crystal, symmetry, method, remark, calculated smallest valence-to-conduction band gap at the same k-point [eV]
NaPbSb, P63mc, rSCAN, doubtful: the gap is so narrow that the bands may be crossed or inverted, 0.888